Calculated properties

Within r²SCAN+D3(BJ), SrCa3Pd4Cu2Ge6 (Cm) (remark: doubtful: it includes the strain energy of another functional's geometry) is found to have a mixing energy relative to Ca2Pd2CuGe3 and Sr2Pd2CuGe3 in the Amm2 structure of 3.193 meV atom⁻¹.

Within rev-vdW-DF2, CuPd2CaSrGe3 (P1) (remark: doubtful: it includes the strain energy of another functional's geometry) is found to have a mixing energy relative to Ca2Pd2CuGe3 and Sr2Pd2CuGe3 in the Amm2 structure of 5.684 meV atom⁻¹.